Calculated properties

[harmonic transition-state theory on RPBE//rev-vdW-DF2] surface reaction (CH3)3CNH2_ads → CH3C(CH2)(CH3)NH2_ads + H_ads on Ru(0001) with 2.9 × 10¹⁴ cm⁻² of preadsorbed CH2CHCH2, 1.02 nm² surface supercell (remark: may be too fast, as any rise to the separated fragments isn't counted; the reactant is unbound in this method, so this means little): 200 °C forward rate constant, log10(k/s⁻¹) = 2.1, 300 °C forward rate constant, log10(k/s⁻¹) = 3.8, 400 °C forward rate constant, log10(k/s⁻¹) = 5.1
[HSE06 on r2SCAN geometries] GaP [F-43m], interstitial Ni at the Ga core of the perfect 60° dislocation, Burgers vector 1/2⟨110⟩, line along ⟨110⟩, glide plane (111), core structure: glide set, with a 5/7 ring and a single period, one defect per 15.4 Å of line (remark: the same calculation in r2SCAN missed its lab check in Si): binding energy to the dislocation (positive = attractive) at a Fermi level 0.28 eV above the VBM = 0.25 eV, binding energy to the dislocation (positive = attractive) at a Fermi level 1.51 eV above the VBM = 0.96 eV
[r2SCAN] amorphous Ga-Zn oxide (Ga:Zn = 1:5), Zn atom (bonded to 4 O at 1.92 to 2.08 Å) (the lower in coupling of 2 such), defect-free, quenched sample 4 (remark: such values missed their lab check; a learned potential made the glass): ⁶⁷Zn NMR quadrupolar coupling parameter C_Q = -22.2 MHz, quadrupolar asymmetry parameter ηQ = 0.66
[RPBE//rev-vdW-DF2] HCl* on Al/Rh-terminated RhAl(110) precovered with 8.9 O*/nm², 1.01 nm² surface supercell (remark: the same calculation in rev-vdW-DF2 missed its lab check on clean surfaces; the surface itself rearranges; an adsorbed state may be short-lived; only a state on top of the layer, and a chemisorbed one may have been missed; may include a further rebuilding of the surface): adsorption energy (negative values indicate binding) = 0.04 eV